According to r2SCAN, interstitial B (B_i) diffusion in AlAs (aluminium arsenide) (charge state +1) has a 3D migration energy barrier Em of 0.33 eV.
According to HSE06, S migration by the interstitial mechanism in GaP (F-43m) (zinc-blende, charge 0) has a 3D migration energy barrier Em of 0.95 eV.
According to HSE06, interstitial C (C_i) diffusion in ZrO2 (zirconium oxide) (monoclinic, charge state +4) (remark: this method missed its lab check) has a migration energy barrier in the [0 0 1] direction of 0.86 eV.
At the RPA+ on HSE06's orbitals level, Mg migration by the vacancy mechanism in MgO (rock-salt, charge -2) (remark: not checked against measurements) shows a 1NN hop barrier (d = 2.97 Å) of 2.06 eV.
According to HSE06, interstitial In (In_i) diffusion in ZrSiO4 (zirconium orthosilicate) (I41/amd) (zircon-type, charge state +3) has an energy barrier for migration along [0 0 1] of 0.42 eV.
At the r2SCAN level, interstitial F (F_i) diffusion in CdTe (cadmium(II) telluride) (charge state -1) (remark: this method missed its lab check) shows an energy barrier for migration in three dimensions of 0.98 eV.
According to r2SCAN, interstitial P (P_i) diffusion in GaAs (gallium(III) arsenide) (charge state +1) has an energy barrier for migration in three dimensions of 0.65 eV.
According to r2SCAN, interstitial Li (Li_i) diffusion in Cu2O (dicopper oxide) (Pn-3m) (cuprite, charge state +1) has a 3D migration energy barrier Em of 0.10 eV.
According to HSE06, N migration by the vacancy mechanism in Sc2O3 (bixbyite, on O's site, paired with a vacancy of O, charge -1) (remark: this method missed its lab check) has an energy barrier for migration in three dimensions of 2.95 eV.
According to r²SCAN on a learned potential's paths, O vacancy (Vac_O) diffusion in BaNb4O6 (P4/mmm) (path: the easiest) has a migration energy barrier of 2.21 eV.
According to RPA+ on r²SCAN's orbitals, the S–vacancy pair moving on the O sublattice in GeO2 (germanium oxide) (α-quartz, charge state 0) (remark: The program warned of excitonic_instability at the lowest form or on the highest hop, so an electronic state may not be the lowest; At the highest saddle the closed shell isn't the lowest electronic state; this method missed its lab check) has a migration energy barrier in the [0 0 1] direction of 3.46 eV.
At the r2SCAN level, interstitial Zr (Zr_i) diffusion in Al2O3 (aluminium oxide) (R-3c) (corundum, charge state +2) shows an energy barrier for migration along [0 0 1] of 2.94 eV and a three-dimensional diffusion barrier (upper limit) of 3.30 eV.